Compound; Space group; Method; Remark; top zone-centre optical mode [cm^-1]
BeCd3Se4; #121; N12; without LO-TO splitting; 482